Calculated properties

Formula  Space group  Case  Theory  E_vac − E_VBM [eV]  expt.
Li6NI3  Fm-3m  (111) surface  DFT (r2SCAN)  5.1  -
galena (lead sulfide)  Fm3̄m  (1 0 0) facet  r2SCAN+rVV10  4.4  PbS (Fm-3m): ionisation energy = 5 eV (photoemission threshold)
Ca2NF  R-3m  (0001) surface  DFT (r2SCAN)  3.5  -
NaFeAlH6  P312  (0001) surface, no spin  DFT (r2SCAN)  2.5  -